Computed values

PbHfF6 (Cmme), (221) surface by r2SCAN => surface energy 0.45 J/m2
C3 Mn3 V2 (113) (No. 12) by r2SCAN => surface energy 1.37 J/m2
Hf3 Ni8 Zn5 (110) (No. 221), NM calculation by PBEsol => surface energy 1.80 J/m2
Mg1 O4 Si1 V1 (101) (No. 74) by r2SCAN+U (remark: may be polar) => surface energy 1.87 J/m2
Mo1 Nb1 O4 (120) (No. 29) by r2SCAN+U => surface energy 1.23 J/m2
N5 Ti3 V2 (10-12) (No. 194) by r2SCAN => surface energy 2.09 J/m2
As1 Os1 Ta1 (111) (No. 216) by r2SCAN => surface energy 1.98 J/m2
B2 I12 Mg3 (11-26) (No. 147) by r2SCAN => surface energy 0.07 J/m2
As2 Ba1 Ge6 In2 (10-11) (No. 164) by r2SCAN => surface energy 0.65 J/m2
Hf2Ni9Ge (P4/mmm), (001) surface, no spin by r2SCAN => surface energy 2.32 J/m2
In3 Mn1 Ti4 (110) (No. 123) by r2SCAN => surface energy 1.40 J/m2
F6 La1 Rb3 (112) (No. 14) by r2SCAN => surface energy 0.29 J/m2
Ni3Pd4Ag (P4/mmm), (104) surface by r2SCAN => surface energy 1.42 J/m2
TaPtCu (Imm2), (110) surface by r2SCAN => surface energy 1.90 J/m2
Cu3 Ga1 Mn2 (02-21) (No. 166) by r2SCAN => surface energy 1.73 J/m2
pyrochlore bismuth iridate (331) by r2SCAN => surface energy 1.17 J/m2